First-principles data

Within HISS, a Hf(Zr) center in Zr6BI12 (space group R-3) (1 out of 12) (remark: doubtful: the average over energy may be far from the value at the Fermi level itself, and can even change the other way) is found to have a mean density of states in a window of roughly ±0.4 eV centred on EF of 0.148 states/eV per atom.
CaMgLaAg (space group P4mm) was studied in SOGGA11, where its mean density of states in a window of roughly ±0.4 eV centred on EF equals 0.852 states/eV per atom.
Within HSE06, a (10-10)-oriented Y3Pd2Zn surface (space group P-3m1) (d_slab = 4.3 Å) is found to have a mean density of states in a window of roughly ±0.2 eV centred on EF of 0.666 states/eV per atom.
A film with its surfaces parallel to the (110) planes of Pb3S2I2 (≈12-Å-thick layer with the outermost Pb substituted by Sn, indices in the ordered crystal's lattice basis) was studied in HSEsol, where its electron affinity (EA) equals 3.6 eV.
ordered Mg0.25Cd0.75S0.25Se0.75 (space group Cm) was studied in PBEsol, where its heat of formation equals -0.8 eV atom⁻¹.
A V(Ge)⁰ center (site 1 of 2) in ordered Sn0.125Ge0.25Si0.625 (space group Pmm2) (periodic cell with 32 atoms) was studied in PBEsol (remark: doubtful), where its total spin moment ms of the cell equals 0.218 μB and its maximum spin magnetic moment on a single atom equals 0.032 μB.
Au substituting for Ti in TiS3 (space group P21/m) (1 in 8) was studied in r2SCAN, where its total spin moment ms of the cell equals 1 μB and its maximum spin magnetic moment on a single atom equals 0.194 μB.
Within LDA, a Sb(Sn) center (site 1 of 3) in Pb4Sn3S5Se2 (space group Cm) (1 out of 9) is found to have a substitutional energy of 0.9 eV.
Within r2SCAN, an Al(Zn) center in MnZnTi2O6 (space group R3) (1 out of 4) (remark: doubtful: the run may have ended in a false, metastable or unconverged electronic or spin state) is found to have a total spin moment ms of the cell of 21 μB.
Within LDA, a W(Nb) center in CsNbCl6 (space group R-3m) (1 out of 4) is found to have a calculated largest eigenvalue gap in the neighborhood of the Fermi level of 1.730 eV and a calculated highest occupied to lowest unoccupied eigenvalue gap of 0.000 eV.
A neutral Ru vacancy in BaRuRhP2 (space group I-4m2) (25-atom cell) was studied in HISS, where its mean density of states in a window of roughly ±0.4 eV centred on EF equals 0.292 states/eV per atom.
Al substituting for Ge (site 3 of 3) in SnGe3 (space group R-3m) (16.7% Al) was studied in r2SCAN, where its unit-cell parameter a equals 4.123 angstrom, its unit-cell parameter c equals 42.21 angstrom, its average distance from the impurity site to the 4 nearest atoms equals 2.632 angstrom and its atomic volume change ΔΩ/Ω0 equals 0.215 %.
A V(Au)⁰ center in Rb4Au2O (space group C2/m) (pure-element reservoirs, 35-atom supercell) was studied in r2SCAN, where its energy of formation equals 0.6 eV.
Within r2SCAN, a (010)-oriented Ca3Co4Ga2 surface (space group C2/m) (d_slab = 4.1 Å) (remark: doubtful) is found to have a work function of 2.5 eV.
Within r2SCAN, a (110)-oriented ZrAuZn2 surface (space group Fm-3m) (d_slab = 9.0 Å) is found to have a specific surface energy of 1.1 J/m^2.
Within rMS-RPBEl, a V(K)⁰ center in KAlS2 (space group C2) (pure-element reservoirs, 32-atom supercell) (remark: doubtful: it includes the strain energy of another functional's geometry) is found to have an energy of formation of 3.6 eV.